zinc beryllium telluride (Zn2Be3Te5) (C2), (10-2) face; r²SCAN; ionization energy: 5.50 eV
manganese hafnium oxide (MnHfO3) (R3c), (11-20) face; r²SCAN+U; ionization energy: 5.72 eV
copper molybdenum oxide (Cu4Mo5O17) (P-1), (100) face; r²SCAN; ionization energy: 5.84 eV
Mg2LiAsI2 (P-3m1), (0001) face; r²SCAN+rVV10; ionization energy: 5.09 eV
lithium titanium oxide (Li4Ti5O12) (C2/c), (001) face; r²SCAN; ionization energy: 6.84 eV
Tl2GeO3 (Cmc2_1), (310) face; r²SCAN; ionization energy: 4.52 eV
strontium lutetium scandium oxide (Sr3LuScO6) (Cmcm), (111) face; r²SCAN; ionization energy: 4.46 eV
lanthanum vanadium oxide (LaV3O9) (C222_1), (010) face; r²SCAN; ionization energy: 8.50 eV
sodium thallium hafnium nitride (Na2TlHf6N9) (P-31m), (0001) face; GGA-PBEsol; ionization energy: 2.62 eV
fluorite CaF2, (111) face; r²SCAN; ionization energy: 8.51 eV; vs experimental value: CaF2 (Fm-3m): ionisation energy = 11.96 eV (printed as work function, Fermi energy plus half the gap)
Al3BN4 (Cm), (010) face; r²SCAN+rVV10; ionization energy: 5.49 eV
UV2O7(SeO3) (P-1), (10-1) surface; r²SCAN+rVV10; ionization energy: 8.19 eV
RhNaSi2O6 (C2/c), (11-1) face; r²SCAN; ionization energy: 5.82 eV
MoSiO5 (P2/c), (010) surface; r²SCAN+U+rVV10; ionization energy: 8.12 eV
rhombohedral AlSmO3, (10-14) face; r²SCAN (remark: 4f levels left out); ionization energy: 6.70 eV
Cu3B2O6 (Cmmm), (021) face; r²SCAN+U+rVV10; ionization energy: 6.28 eV
ScGeS3 (R-3), (0001) face; r²SCAN; ionization energy: 6.58 eV
TlAuSe (Cmcm), (110) surface; r²SCAN; ionization energy: 4.71 eV
Al5La3O12 garnet, (110) face; r²SCAN; ionization energy: 6.07 eV
TaSn8Ti2GaO16 (C222), (100) face; r²SCAN+U; ionization energy: 5.05 eV
Ta3Zn2O5N3 (Cmc2_1), (010) face; GGA-PBEsol; ionization energy: 6.13 eV
monoclinic double perovskite MoCaSr2O6, (11-2) face; r²SCAN+rVV10; ionization energy: 5.48 eV
inverse spinel CuGa2O4 (Imma), (100) surface; r²SCAN+U+rVV10; ionization energy: 6.94 eV
W6IrAl5Bi6O36 (P321), (01-12) face; r²SCAN; ionization energy: 6.09 eV